Calculated properties

formula & space group & case & functional & remark & result \\
\hline
gas-phase ion-pair formation e⁻ + SnMe3I → SnMe2I⁺ + CH3⁻ + e⁻ & - & - & r²SCAN-D4//ωB97X-D3(BJ) & not checked against measurements & thermochemical threshold E$_{th}$(0 K) 9.59 eV \\
rutile-type TiO$_2$ with 1 Si substituted for Ti per 8 formula units & - & epitaxial (001) film, -2% in-plane biaxial strain, C2/m symmetry & LDA & not checked against measurements & energy of the strained cell relative to the stress-free cell 29.2 meV per formula unit; avg. in-plane stress (tensile +, compressive −) -8.3 GPa \\
GaAl$_7$N$_8$ & Cm, No. 8 & substitutional silicon on the nitrogen site, ordered alloy, 2a site coordinated by 3 Al and 1 Ga at an average distance of 1.91 Å & DD-RSH-CAM & this charge state isn't settled & shortest Si–N separation, defect charge +5 1.82 Å; magnitude of the Si displacement from its lattice site for defect charge +5 1.62 Å; shortest Si–N separation, defect charge +3 1.85 Å; magnitude of the Si displacement from its lattice site for defect charge +3 1.49 Å; shortest Si–Al separation, defect charge +2 2.37 Å; magnitude of the Si displacement from its lattice site for defect charge +2 0.15 Å \\
the gas-phase reaction CH3CH(CH3)OH → CH3CHCH2 + H2O & - & - & RPBE//PBE0-D3(BJ) & not checked against measurements & enthalpy of reaction at 298 K 30.7 kJ mol⁻¹ \\
oxygen vacancy in amorphous indium–gallium–zinc oxide (In:Ga:Zn atomic ratio 5:1:6) & - & 162-atom model no. 5, E$_F$ = E$_{CBM}$, chemical potential from ½O$_2$ & HSE06 (relaxed in HSE06) & a learned potential made the glass; not checked against measurements & formation energy of the most stable site plus percolation barrier for migration, charge +2 3.20 eV \\
a-InZnO (In:Zn = 2:1) & - & O atom (bonded to 3 In; 3.11 Å from the defect) at interstitial H (charge -1; as H on metal; nearest metals In at 1.9 Å, In at 2.1 Å, In at 3.6 Å, In at 3.7 Å and In at 3.8 Å) & LAK on r²SCAN geometries & such values missed their lab check; a learned potential made the glass; usually not the lowest form at this charge & NQCC C_Q for ¹⁷O 4.28 MHz \\
reaction AlCpCl2* → AlCl2* + (Cp)* on Al/Rh-terminated RhAl(110) & - & - & rev-vdW-DF2 & - & Al–C distance in the transition state, breaking bond 2.90 Å; imaginary frequency of the transition state (magnitude, rigid slab) 30 cm^-1; net adsorbate charge at the transition state from Bader analysis -0.28 e; ZPE correction to the forward barrier -0.02 eV \\
Os$_2$Al$_3$ & I4/mmm, No. 139 & Al lattice sites left vacant at random, concentration 10% on the aluminum sublattice, 6.0 per 100 sites overall & PBEsol & - & N(E$_F$) 0.51 states/(eV atom) \\